Calculated properties

## ScCaAs (I4/mmm)
r²SCAN results
ΔHf: -1.13 eV atom⁻¹

## hcp iron (P6₃/mmc)
r²SCAN results
ΔHf: 0.17 eV atom⁻¹

## ordered Cs₀.₅K₀.₅OH (I4/mcm)
r2SCAN+rVV10 results
ΔHf: -1.44 eV atom⁻¹

## ThTbC (R3m)
optB86b-vdW results
ΔHf: -0.29 eV atom⁻¹

## ordered In₀.₇₅Ga₀.₂₅Bi (P4̄3m)
r2SCAN+rVV10 results
ΔHf: 0.06 eV atom⁻¹

## Bi₂O₃ (bismuth oxide) (P3̄m1)
r²SCAN results
ΔHf: -1.18 eV atom⁻¹
lab value: Bi2O3 (P21/c): formation enthalpy -1.21 eV/atom

## VAgTeO₅ (P2₁/c)
r2SCAN+U results
ΔHf: -1.52 eV atom⁻¹

## ZrPtSn (P-62m)
r²SCAN results
ΔHf: -0.89 eV atom⁻¹

## V5Si3B (P63/mcm)
r²SCAN results
ΔHf: -0.68 eV atom⁻¹

## MnMoHf (Imma)
r²SCAN results
ΔHf: -0.14 eV atom⁻¹

## Al₂AgLiSe₄ (I4̄)
r²SCAN results
ΔHf: -1.00 eV atom⁻¹

## ordered Mg₀.₄Cd₀.₆Te₀.₂S₀.₈ (P2₁)
r²SCAN results
ΔHf: -1.06 eV atom⁻¹